Calculated properties

the gas-phase protolysis Ta(CH3)3Cl2 + HCOOH → Ta(HCOO)(CH3)3Cl + HCl
functional: ωB97X-D3(BJ)
Ta-Cl distance (reacting bond in the first reactant): 2.33 Å
Ta-Cl Mayer bond order (reacting bond in the first reactant): 1.11
Hirshfeld charge on the Ta in the first reactant: 0.68 e
H-O distance (reacting bond in the second reactant): 0.97 Å
H-O Mayer bond order (reacting bond in the second reactant): 0.95